Calculated properties

[r2SCAN] Bi2Sb2Te3 (space group R-3m), (11-20) slab, thickness t = 6.6 Å: mean distance to the nearest neighbour = 2.920 Å, distance between the film's outermost nuclei = 4.499 Å, shortest distance between two atoms = 2.834 Å
[r2SCAN] MgLaPd2Ge2 (space group P-3m1), (10-10) surface, 15.0 Å film: mean distance to the nearest neighbour = 2.640 Å, distance between the film's outermost nuclei = 13.58 Å, shortest distance between two atoms = 2.400 Å
[PBEsol] InAlSe2 (space group P-1), (010) surface, 5.0 Å film: mean distance to the nearest neighbour = 2.562 Å, distance between the film's outermost nuclei = 2.998 Å, shortest distance between two atoms = 2.392 Å
[r2SCAN] CsHgBrI2 (space group P2_1/m), (010) slab, thickness t = 6.7 Å: mean distance to the nearest neighbour = 2.875 Å, distance between the film's outermost nuclei = 4.215 Å, shortest distance between two atoms = 2.589 Å
[HSE06] NaNiO6I (space group P312), (11-20) slab, thickness t = 7.4 Å: mean distance to the nearest neighbour = 1.863 Å, distance between the film's outermost nuclei = 7.685 Å, shortest distance between two atoms = 1.742 Å
[HSE06] BeCd2SeTe2 (space group Imm2), (010) slab, thickness t = 8.5 Å: mean distance to the nearest neighbour = 2.545 Å, distance between the film's outermost nuclei = 7.197 Å, shortest distance between two atoms = 2.335 Å
[r2SCAN] MoCoNi2 (space group I4/mmm), (100) surface, 8.7 Å film: mean distance to the nearest neighbour = 2.420 Å, distance between the film's outermost nuclei = 6.872 Å, shortest distance between two atoms = 2.353 Å
[HSE06+D3] Hf2SnSe5Te (space group Cm), two-dimensional (2D) nanosheet, layer count 1: mean distance to the nearest neighbour = 2.661 Å, height between the outermost atoms = 3.352 Å, lattice constant a = 3.809 Å, lattice constant b = 19.98 Å
[PBEsol] CsPrS2 (cesium praseodymium sulfide) (space group R-3m), (11-20) slab, thickness t = 4.2 Å: mean distance to the nearest neighbour = 2.840 Å, distance between the film's outermost nuclei = 2.688 Å, shortest distance between two atoms = 2.639 Å
[r2SCAN] YNi2Al2 (space group I4/mmm), (100) surface, 3.9 Å film: mean distance to the nearest neighbour = 2.439 Å, distance between the film's outermost nuclei = 1.952 Å, shortest distance between two atoms = 2.322 Å
[r2SCAN] B5As3Sb2 (space group C2), (100) slab, thickness t = 7.8 Å: mean distance to the nearest neighbour = 1.970 Å, distance between the film's outermost nuclei = 7.334 Å, shortest distance between two atoms = 1.590 Å
[PBEsol] intermetallic Ta4PtNi, slab model of the (101) surface, ca. 8 Å thick, outermost nickel exchanged for palladium: mean distance to the nearest neighbour = 2.565 Å, height between the outermost atoms = 6.220 Å, distance from a replaced site to the nearest atom of the rest of the film = 2.598 Å
[r2SCAN] Ca3Zn2Ge4 (calcium zinc germanide) (space group C2/m), (010) slab, thickness t = 8.4 Å: mean distance to the nearest neighbour = 2.663 Å, distance between the film's outermost nuclei = 6.688 Å, shortest distance between two atoms = 2.459 Å
[HSE06] AgAlS2 (space group Pna21), (100) surface, 9.9 Å film: mean distance to the nearest neighbour = 2.277 Å, distance between the film's outermost nuclei = 8.395 Å, shortest distance between two atoms = 2.168 Å
[r2SCAN] Hf2VCN2 (space group P3m1), (11-20) slab, thickness t = 9.4 Å: mean distance to the nearest neighbour = 2.066 Å, distance between the film's outermost nuclei = 7.883 Å, shortest distance between two atoms = 1.848 Å
[r2SCAN] intermetallic IrAl3 (space group Cmcm), (001) slab, thickness t = 8.4 Å: mean distance to the nearest neighbour = 2.533 Å, distance between the film's outermost nuclei = 7.803 Å, shortest distance between two atoms = 2.522 Å
[r2SCAN] intermetallic Au3Ag2In (space group Pmmn), (100) slab, thickness t = 4.8 Å: mean distance to the nearest neighbour = 2.867 Å, distance between the film's outermost nuclei = 2.769 Å, shortest distance between two atoms = 2.849 Å
[r2SCAN] Y3Ag2Si4 (yttrium silver silicide) (space group C2/m), (010) slab, thickness t = 6.3 Å: mean distance to the nearest neighbour = 2.578 Å, distance between the film's outermost nuclei = 4.318 Å, shortest distance between two atoms = 2.296 Å
[r2SCAN] intermetallic BaGa (space group P6_3/mmc), (11-20) slab, thickness t = 14.0 Å: mean distance to the nearest neighbour = 2.995 Å, distance between the film's outermost nuclei = 11.47 Å, shortest distance between two atoms = 2.559 Å
[HSE06] ordered In0.2Al0.8As0.2Sb0.8 (space group R3m), (11-20) slab, thickness t = 4.3 Å: mean distance to the nearest neighbour = 2.571 Å, distance between the film's outermost nuclei = 3.129 Å, shortest distance between two atoms = 2.397 Å
[r2SCAN] V8Au (space group I4/mmm), (100) surface, 8.9 Å film (remark: doubtful): mean distance to the nearest neighbour = 2.562 Å, distance between the film's outermost nuclei = 7.561 Å, shortest distance between two atoms = 2.524 Å
[PBEsol] CaSbF6 (space group R-3), (10-10) surface, 8.7 Å film: mean distance to the nearest neighbour = 1.987 Å, distance between the film's outermost nuclei = 10.18 Å, shortest distance between two atoms = 1.876 Å
[HSE06] SrZrSe3 (strontium zirconium selenide) (space group Pnma), (010) slab, thickness t = 5.9 Å: mean distance to the nearest neighbour = 2.619 Å, distance between the film's outermost nuclei = 6.413 Å, shortest distance between two atoms = 2.424 Å
[PBEsol] intermetallic IrSn4, slab model of the (100) surface, ca. 13 Å thick, outermost tin exchanged for lead: mean distance to the nearest neighbour = 2.690 Å, height between the outermost atoms = 12.01 Å, distance from a replaced site to the nearest atom of the rest of the film = 2.684 Å